Calculated properties

Nd6Zn5 (space group I4/mmm, tetragonal) / r2SCAN (remark: 4f moments left out; the magnetic order is undecided) / net magnetic moment: 0.06 μB per atom
Ca2HfO4 (space group Pbam, orthorhombic) / r²SCAN0 / net magnetic moment: 0.00 μB per atom
HoMn2Si2 (space group I4/mmm) / r2SCAN (remark: 4f moments left out) / net magnetic moment: 0.00 μB per atom [expt.: saturation moment per atom = 1.33 μB (ThCr2Si2 type, powder, 4.2 K, at 20 kOe, Faraday method)]
NdScO3 (neodymium scandate) (space group P63cm, hexagonal) / r2SCAN (remark: 4f moments left out) / net magnetic moment: 0.00 μB per atom
HgCdSe2 (space group P-4m2) / r²SCAN+rVV10 / net magnetic moment: 0.00 μB per atom
Ru3Rh (space group P63/mmc, hexagonal) / r2SCAN / net magnetic moment: 0.00 μB per atom
TlLa4Se3 (space group I4/mmm, tetragonal) / r2SCAN / net magnetic moment: 0.00 μB per atom
Ca2Pd6Be (space group Fm-3m, cubic) / r2SCAN / net magnetic moment: 0.00 μB per atom